Calculated properties

- initially bare α-MoO3(010), after replacing 0.8 O per nm² by S, 1.29 nm² cell: r²SCAN+rVV10 (remark: from a provisional projection; the slab may be too thin) S-Mo ICOHP (avg.), added S attached to 1 Mo -8.02 eV, mean sulfur–molybdenum bond order (ICOBI) for added sulfur bound to 1 Mo 2.06